First-principles data

Calculations on cubic BaSrZrMnO6 (space group F-43m, No. 216) with DD-RSH-CAM (remark: not the ground state) yield a calculated band gap of 3.58 eV.
Calculations on a neutral missing molybdenum atom (VMo) in hexagonal TiMoAlC (space group P63mc, No. 186) (32-atom cell) with DFT (PBEsol) yield a density of states within about 0.4 eV of the Fermi level of 0.446 states/eV per atom.
With r2SCAN+rVV10, we obtain for silver incorporated on the cadmium sublattice (AgCd) (site 2 of 3) in monoclinic Cd3PI3 (space group Pm, No. 6) (1 in 12) a net spin moment of the cell of 1 μB and a largest spin moment on one atom of 0.381 μB.
With BLYP, we obtain for a neutral O interstitial in Pt7Ni (space group Fm-3m) (32-atom cell) (remark: doubtful) a net spin moment of the cell of 5.263 μB.
Calculations on a neutral missing indium atom (VIn) (site 2 of 3) in rhombohedral In3Ga5P6As2 (space group R3m, No. 160) (48-atom cell) with DFT (r2SCAN) (remark: doubtful) yield a net spin moment of the cell of 1 μB.
With B1WC, we obtain for rhombohedral NaCeSe2 (space group R-3m, No. 166) a largest spin moment on one atom of 0.984 μB.
Calculations on a 2D sheet of orthorhombic CuGeO3 (2 layers) with r2SCAN+D3(BJ) (remark: not the ground state) yield a largest spin moment on one atom of 0.685 μB.
With PET-OMat-S (machine-learned potential), we obtain for orthorhombic Fe12AlGa3 (space group Imm2, No. 44) a shear modulus (Hill average) of 53.14 GPa, a Young's modulus (Hill average) of 138.6 GPa, a highest zone-centre vibration of the computed cell of 344.7 cm⁻¹, an energy of mixing from Fe3Ga and Fe3Al in the P63/mmc structure of 1.199 meV/atom, a Poisson's ratio (Hill average) of 0.304 and a longitudinal speed of sound in a polycrystal of 4.944 km/s.
With PBEsol+DMFT, we obtain for a neutral missing manganese atom (VMn) (site 1 of 3) in orthorhombic Mn5Al (space group Cmmm, No. 65) (36-atom cell) a largest lasting moment of a d shell in the paramagnet of 2.624 μB and a largest instantaneous moment of a d shell of 3.026 μB.
Calculations on the trigonal Cd2HgSSe2(11-20) surface (space group P3m1, No. 156) (4.3 Å film) with HISS (remark: doubtful: it includes the strain energy of another functional's geometry) yield a surface energy of 0.26 J/m2.
Calculations on Au substituting for V in alpha-V2O5 (space group Pmmn) (1 in 8) with r2SCAN+rVV10 yield a net spin moment of the cell of 2 μB and a largest spin moment on one atom of 1.034 μB.
Calculations on a neutral aluminum interstitial (Al_i) in orthorhombic CaAl2S2Se2 (space group Cccm, No. 66) (56-atom cell) with DFT (PBEsol) yield a net spin moment of the cell of 1 μB and a largest spin moment on one atom of 0.294 μB.
With DFT (r2SCAN), we obtain for orthorhombic Ni5AgAu2In16 (space group I222, No. 23) a mean distance from Ni to its 10 nearest neighbours of 2.766 Å.
Calculations on lanthanum incorporated on the strontium sublattice (LaSr) (15-fold site) in triclinic Sr3PtSn3 (space group P-1, No. 2) (1 in 12) with PET-OMat-S (machine-learned potential) yield a substitution energy of -0.50 eV.
With DFT (PBEsol), we obtain for the tetragonal YScSn(001) surface (space group P4/nmm, No. 129) (8.1 Å film) a work function of 3.06 eV.
Calculations on a substitutional germanium dopant (GeCu) in fcc Cu (1 in 27) with DFT (PBEsol) yield a density of states within about 0.4 eV of the Fermi level of 0.316 states/eV per atom.